Simulation summary

Compound  Space group  Theory  Mean atomic volume [A^3/atom]
MgTcCN  R3m  DFT (r2SCAN)  9.9
Ge2IrO6  P21/c  DFT (r2SCAN)  9.8
LaMg2H7  P41212  r2SCANh  9.6
VAs2O4  P42/mbc  DFT (r2SCAN)  14.2
Nb2MoO6  P21/c  DFT (r2SCAN)  11.6
NiTiMoO6  Cm  r2SCAN+U  11.6
Sb3Te5  I4/mmm  r2SCAN+rVV10  31.2
Ti4RuGe  P-3m1  DFT (r2SCAN)  15.5
Cr2VI6  Pnnm  r2SCAN+U+rVV10  32.6
PdZrF8  Pc  r2SCAN+rVV10  12.2
BaSr2MoSe6  I41/acd  DFT (r2SCAN)  31.4
Ag2CdGeO4  Pc  DFT (r2SCAN)  14.9
Ga5Si  P-1  DFT (r2SCAN)  19.5
YRhOsS5  Pca21  r2SCAN+rVV10  17.6
PdSi6  Pmm2  DFT (r2SCAN)  19.3
PdGeSb2S6  C2/m  r2SCAN+rVV10  25.1
MgPdTe  F-43m  r2SCAN+rVV10  21.2
LiV2MoRh4Sb4  P-42m  DFT (r2SCAN)  18.6
MnFe5B3  Cmcm  DFT (r2SCAN)  9.4
MnPtCu  Pmmm  DFT (r2SCAN)  13.7
La3O4  P-3m1  DFT (r2SCAN)  18.4
CuSc2O4  P21/c  DFT (r2SCAN)  11.5
InV5O12  C2/c  r2SCAN+U  12.4
CaV4CoInSi  I4/mmm  DFT (r2SCAN)  17.0